## amorphous In-Ga-Zn oxide (In:Ga:Zn = 4:2:3), Zn atom (with a share of the trapped electrons; neighbours O at 1.92, 2.01 and 2.09 Å; nearest metal In at 2.65 Å; 4.87 Å from the defect) at interstitial H (charge -1; as a hydroxyl; nearest metals In at 2.6 Å, In at 2.8 Å, Zn at 2.8 Å, In at 2.9 Å and Zn at 3.0 Å)
LAK on r²SCAN geometries results
remark: such values missed their lab check; a learned potential made the glass; it may ionize in a larger cell; metals trap two of the electrons, and in HSE06 such forms are almost never as stable as charge +1
⁶⁷Zn quadrupolar coupling constant C_Q: -18.7 MHz
EFG asymmetry parameter η: 0.61

## low-density non-crystalline InGaZnO$_{4}$ (mass density 5.53 g/cm³), Zn atom (bonded to 4 O; 3.32 Å from the defect) at an O vacancy holding two H (charge 0; as two H on metals; the missing O was bonded to 1 Ga and 2 Zn; nearest metals Zn at 1.7 Å, Ga at 2.2 Å, Zn at 2.6 Å, Zn at 3.3 Å and Ga at 3.7 Å)
LAK on r²SCAN geometries results
remark: such values missed their lab check; a learned potential made the glass; includes a lasting rearrangement of the glass
⁶⁷Zn quadrupolar coupling constant C_Q: 28.5 MHz

## amorphous phase of In-Ga-Zn-O with 1:1:2 cation stoichiometry, Zn atom (bonded to 4 O at 1.93 to 2.03 Å), defect-free, quenched sample 1
r²SCAN with semicore states results
remark: such values missed their lab check; a learned potential made the glass
⁶⁷Zn quadrupolar coupling constant C_Q: 15.3 MHz

## amorphous phase of In-Ga-Zn-O with 1:1:4 cation stoichiometry, Zn atom (bonded to 4 O; 3.54 Å from the defect) at an O vacancy (charge +2; the missing O was bonded to 2 In, 1 Ga and 1 Zn; nearest metals In at 1.9 Å, Zn at 2.0 Å, Ga at 2.4 Å, In at 2.6 Å and Zn at 3.2 Å)
LAK on r²SCAN geometries results
remark: such values missed their lab check; a learned potential made the glass
⁶⁷Zn quadrupolar coupling constant C_Q: -21.5 MHz

## a-GaZnO (Ga:Zn = 1:1), Zn atom (bonded to 4 O; 3.55 Å from the defect) at an O vacancy holding one H (charge +1; as H on metal; the missing O was bonded to 2 Ga and 2 Zn; nearest metals Ga at 1.8 Å, Zn at 2.0 Å, Ga at 2.5 Å, Zn at 2.7 Å and Zn at 2.9 Å)
r2SCAN results
remark: such values missed their lab check; a learned potential made the glass
⁶⁷Zn quadrupolar coupling constant C_Q: -18.4 MHz
EFG asymmetry parameter η: 0.59

## amorphous phase of In-Ga-Zn-O with 2:1:1 cation stoichiometry, Zn atom (bonded to 4 O; 3.78 Å from the defect) at an O vacancy holding one H (charge -1; as H on metal; the missing O was bonded to 2 In and 2 Zn; nearest metals Zn at 1.5 Å, In at 2.1 Å, In at 2.2 Å, Zn at 2.4 Å and In at 3.4 Å)
LAK on r²SCAN geometries results
remark: such values missed their lab check; a learned potential made the glass; it may ionize in a larger cell; metals trap two of the electrons, and in HSE06 such forms are almost never as stable as charge +1
⁶⁷Zn quadrupolar coupling constant C_Q: -13.8 MHz

## amorphous phase of In-Ga-Zn-O with 1:3:6 cation stoichiometry, Zn atom (bonded to 4 O at 1.92 to 2.27 Å), defect-free, quenched sample 1
HSE06 on r²SCAN geometries results
remark: such values missed their lab check; a learned potential made the glass
⁶⁷Zn quadrupolar coupling constant C_Q: 34.2 MHz

## amorphous In-Zn oxide (In:Zn = 1:5), Zn atom (bonded to 4 O; 3.57 Å from the defect) at an O vacancy (charge 0; the missing O was bonded to 1 In and 3 Zn; nearest metals Zn at 1.6 Å, Zn at 1.7 Å, In at 2.2 Å, Zn at 2.6 Å and Zn at 3.1 Å)
LAK on r²SCAN geometries results
remark: such values missed their lab check; a learned potential made the glass; the sign means little, as η is near 1
⁶⁷Zn quadrupolar coupling constant C_Q: -16.0 MHz

## amorphous phase of In-Ga-Zn-O with 5:1:6 cation stoichiometry, Zn atom (bonded to 5 O; to 4 O without the defect; 2.34 Å from the defect) at an O vacancy holding one H (charge -1; as H on metal; the missing O was bonded to 2 In and 2 Zn; nearest metals Zn at 1.8 Å, In at 2.0 Å, Zn at 2.3 Å, In at 2.7 Å and In at 3.7 Å)
r2SCAN results
remark: such values missed their lab check; a learned potential made the glass; it may ionize in a larger cell; metals trap two of the electrons, and in HSE06 such forms are almost never as stable as charge +1
⁶⁷Zn quadrupolar coupling constant C_Q: 33.5 MHz
EFG asymmetry parameter η: 0.29

## amorphous In-Ga-Zn oxide (In:Ga:Zn = 5:1:3), Zn atom (bonded to 4 O; 3.93 Å from the defect) at an O vacancy (charge +2; the missing O was bonded to 2 In, 1 Ga and 1 Zn; nearest metals In at 2.3 Å, In at 2.3 Å, Zn at 2.5 Å, Ga at 2.9 Å and In at 3.3 Å)
HSE06 on r²SCAN geometries results
remark: such values missed their lab check; a learned potential made the glass; the structure isn't a minimum in HSE06; includes a lasting rearrangement of the glass
⁶⁷Zn quadrupolar coupling constant C_Q: 25.5 MHz

## a-GaZnO (Ga:Zn = 2:1), Zn atom (bonded to 5 O; to 4 O without the defect; 3.78 Å from the defect) at interstitial H (charge -1; as H on metal; nearest metals Ga at 1.7 Å, Ga at 1.8 Å, Ga at 3.2 Å, Ga at 3.3 Å and Ga at 3.6 Å)
LAK on r²SCAN geometries results
remark: such values missed their lab check; a learned potential made the glass; usually not the lowest form at this charge; includes a lasting rearrangement of the glass; the sign means little, as η is near 1
⁶⁷Zn quadrupolar coupling constant C_Q: -24.2 MHz